| compound | symmetry | case | theory | remark | density of electronic states g(E) within roughly 0.2 eV on either side of the Fermi level [states/eV per atom] |
|---|---|---|---|---|---|
| Mg4SrRb | F-43m, #216 | - | MS0 | doubtful | 0.792 |
| Zn2Au2LuMg | P-3m1, #164 | lattice parameters set to MgLaAu2Zn2 values | revTPSS | - | 0.413 |